Simulation summary

1. AuCuPb4Sn4 (C2): DFT-PBE lattice constant a 6.828 Å, lattice constant b 11.92 Å, lattice constant c 6.737 Å, density 9.473 g/cm³, mean distance to the nearest neighbour 2.858 Å, β of the conventional cell 90.16 °